HSE06+D3(BJ) run on C₁₆H₂₂Br₆F₂As₂Sn (#2) (remark: without LO-TO splitting) finished: ω_max(Γ) = 3236 cm⁻¹
PET-MAD-S 1.6 (machine-learned potential) run on AlTiPt₆ (#123) (remark: without LO-TO splitting) finished: ω_max(Γ) = 268 cm⁻¹
PET-MAD-S 1.6 (machine-learned potential) run on ordered Zr₂Zn₀.₅Cd₀.₅ (#129) (remark: without LO-TO splitting) finished: ω_max(Γ) = 183 cm⁻¹
PET-OMat-S (machine-learned potential) run on HfTaW2Si4 (Pmmm) (remark: without LO-TO splitting) finished: ω_max(Γ) = 398 cm⁻¹
rVV10 run on C₈H₄N₂Se₂ (#14) (remark: without LO-TO splitting) finished: ω_max(Γ) = 3126 cm⁻¹
optB88-vdW run on KCaBi (P4/nmm) (remark: without LO-TO splitting) finished: ω_max(Γ) = 188 cm⁻¹
PET-OMat-S (machine-learned potential) run on Rb₃TaSe₄ (#217) (remark: without LO-TO splitting) finished: ω_max(Γ) = 260 cm⁻¹
PET-OMat-S (machine-learned potential) run on PtPd₃Co₄ (#139) (remark: without LO-TO splitting) finished: ω_max(Γ) = 229 cm⁻¹
PBEsol run on MoWO6 (P4mm), -2% biaxial strain in the (001) plane (remark: without LO-TO splitting) finished: ω_max(Γ) = 1071 cm⁻¹
MACE-MPA-0 (machine-learned potential) run on Ta₃Ni₄Cu (#47) (remark: without LO-TO splitting) finished: ω_max(Γ) = 208 cm⁻¹
PET-MAD-S 1.6 (machine-learned potential) run on Ag₅F₄Br (#87) (remark: without LO-TO splitting) finished: ω_max(Γ) = 280 cm⁻¹
PBEsol run on Mn₂Zn₂N (#123) (remark: without LO-TO splitting) finished: ω_max(Γ) = 692 cm⁻¹
PBEsol run on ordered YGa₀.₅Al₀.₅ (#123) (remark: without LO-TO splitting) finished: ω_max(Γ) = 234 cm⁻¹
r²SCAN run on Hg3SeTe2 (I-4m2) (remark: without LO-TO splitting) finished: ω_max(Γ) = 148 cm⁻¹
SevenNet-l3i5 (machine-learned potential) run on Fe₇Pd₂ (#164) (remark: without LO-TO splitting) finished: ω_max(Γ) = 221 cm⁻¹
MACE-MPA-0 (machine-learned potential) run on Rb₂KHg₃Sb₂ (#166) (remark: doubtful: it relaxed to a cell whose proportions differ from the given one's by over 8%; without LO-TO splitting) finished: ω_max(Γ) = 124 cm⁻¹
PET-OMat-S (machine-learned potential) run on V6CrMn (Cmmm) (remark: without LO-TO splitting) finished: ω_max(Γ) = 304 cm⁻¹
PBEsol run on ordered Hf₀.₅Zr₀.₅ (#187) (remark: without LO-TO splitting) finished: ω_max(Γ) = 135 cm⁻¹
PBEsol run on LaIrPtSi₂ (#129) (remark: without LO-TO splitting) finished: ω_max(Γ) = 416 cm⁻¹
LDA run on TaPd₂Cu (#139) (remark: without LO-TO splitting) finished: ω_max(Γ) = 236 cm⁻¹
SevenNet-0 (machine-learned potential) run on Mn₃CdGe₂ (#191) (remark: without LO-TO splitting) finished: ω_max(Γ) = 294 cm⁻¹
PET-OMat-S+D3(BJ) (machine-learned potential) run on C₁₀H₁₈Br₂N₄S₂Sn (#2), at p = 1 GPa (remark: without LO-TO splitting) finished: ω_max(Γ) = 3276 cm⁻¹
PBEsol run on LaRuPb (#129) (remark: without LO-TO splitting) finished: ω_max(Γ) = 167 cm⁻¹
SevenNet-0+D3(BJ) (machine-learned potential) run on NaTaO₂ (#194) (remark: without LO-TO splitting) finished: ω_max(Γ) = 647 cm⁻¹